crystal	symmetry	system	method	result
NiAs-type chromium monotelluride(101̄0) slab	-	10.5 Å film	r2SCAN	electronic density of states near the Fermi level (within about 0.2 eV) 0.329 states/eV per atom; spin polarisation in the vicinity of the Fermi level 89.67 %; largest atomic spin magnetic moment 3.936 μ_B
ThCr2Si2-type SrCo₂P₂	-	-	PBEsol	electronic density of states near the Fermi level (within about 0.2 eV) 0.717 states/eV per atom; spin polarisation in the vicinity of the Fermi level 30.38 %; largest atomic spin magnetic moment 0.336 μ_B
rhombohedral MgZn₄S₅	R3m, rhombohedral	-	PBE	GH 26.95 GPa; isotropic Young's modulus in the Voigt–Reuss–Hill (VRH) scheme 71.95 GPa; elastic constant C11 112.8 GPa; elastic constant C12 51.02 GPa
trigonal BAlAsSb(112̄0) slab	P3m1, trigonal	5.6 Å film	LDA	E_vac − E_CBM 4.23 eV